With transition-state theory on rev-vdW-DF2//r2SCAN+rVV10, we obtain for H2 adsorbed on methylated amorphous SiO2 (a model of SiOCH), with 2.8 Si-CH3 and 1.4 OH per nm², carrying the product of C-H* + RuO4 → C-(RuO4·H)* (1.45 nm² cell, gas at 10 Pa) (remark: not checked against measurements; one patch of a glass that a learned potential made; the slab may have a lower form) a log10 θ$_{eq}$ of the intact molecule at 250 °C, neglecting reactions of -8.3.